Calculated properties

Compound, Space group, Theory, Result
AgCu(SeO3)2, "P21/c, #14", r2SCAN, volume 12.7 Å³ per atom
Hf5NiOs4, "Cmcm, #63", r2SCAN, volume 17.0 Å³ per atom
RbScCr2O8, P-3m1, r2SCAN, volume 17.1 Å³ per atom
LaBiO2Cl2, "P21/m, #11", r2SCANh, calculated band gap 5.06 eV
CuMgGa4S8, P1, PBEsol, density 3.56 g/cm³; states at Fermi level 0.38 per eV per atom
CaSnN2, "R-3m, #166", PBE, volume 13.4 Å³ per atom
Sr2BiTaO6, "I4/m, #87", r2SCAN, energy of formation -2.73 eV per atom
NaSnP, "P63mc, #186", HSEsol, net moment 0.00 μB per atom